At the vdW-DF level, the Ta-V-Pt compound TaVPt₆ in #65 shows a density of states within about 0.2 eV of the Fermi energy of 0.615 states/eV per atom, a spin polarization ratio near the Fermi energy of 25.76 % and a largest on-site spin moment of 1.135 μB.